First-principles data

compound, symmetry, theory, mean interatomic distance between silicon and its 6 nearest neighbouring atoms [Å]
Sn2SiGeS4Se4, P1, HSE06+D3, 2.416